{"formula": "In3Ru", "case": "(100) thin film, roughly 7 angstroms thick", "xc": "BEEF-vdW", "calculated energy gap [eV]": 0.00}
{"formula": "ZnRu2W", "sg": "P4/mmm, No. 123", "xc": "GGA-PBEsol", "calculated energy gap [eV]": 0.00}
{"formula": "Th4N2Bi2SO", "sg": "C222, No. 21", "xc": "GGA-PBEsol", "remark": "doubtful: the gap is so narrow that the bands may be crossed or inverted", "calculated energy gap [eV]": 0.14}
{"formula": "GaAl3Ag4Se8", "sg": "P1, No. 1", "xc": "r2SCANh", "calculated energy gap [eV]": 2.22}
{"formula": "BiRaO2I(100) surface", "sg": "Cmcm, No. 63", "case": "9.2 Å thick", "xc": "HSE06", "calculated energy gap [eV]": 1.68}
{"formula": "ScPdGa", "sg": "Pnma", "case": "(001) surface, 15.0 Å film", "xc": "HSE06", "calculated energy gap [eV]": 0.00}
{"formula": "Cu3Ba2O5", "sg": "Immm, No. 71", "xc": "LDA", "calculated energy gap [eV]": 0.00}
{"formula": "Al3LaO6(001) surface", "sg": "C2/c, No. 15", "case": "5.4 Å thick", "xc": "HISS", "calculated energy gap [eV]": 5.75}
{"formula": "Zr3HfO", "sg": "Pm-3m, No. 221", "xc": "r²SCAN", "calculated energy gap [eV]": 0.00}
{"formula": "TiDyGe", "case": "(001) thin film, about 8 Å thick, with erbium in place of the outermost dysprosium", "xc": "r²SCAN", "calculated energy gap [eV]": 0.00}
{"formula": "SnMgK2Te4(100) surface", "sg": "I-42m, No. 121", "case": "8.6 Å thick", "xc": "HSE06", "calculated energy gap [eV]": 2.33}
{"formula": "Al4Co6MoTi", "sg": "I4/mmm, No. 139", "xc": "GGA-PBEsol", "calculated energy gap [eV]": 0.00}
{"formula": "CuScSSe(110) surface", "sg": "C2/m, No. 12", "case": "10.7 Å thick", "xc": "HSEsol", "calculated energy gap [eV]": 2.19}
{"formula": "Lu2Ba3O5Te", "sg": "P4/mmm, No. 123", "xc": "HSE06", "calculated energy gap [eV]": 3.00}
{"formula": "MgYCu", "sg": "P-62m", "xc": "LAK", "calculated energy gap [eV]": 0.00}
{"formula": "Ti3Ni3Ge2Si", "sg": "P-62m", "case": "(10-10) surface, 5.3 Å film", "xc": "HSE12s", "calculated energy gap [eV]": 0.00}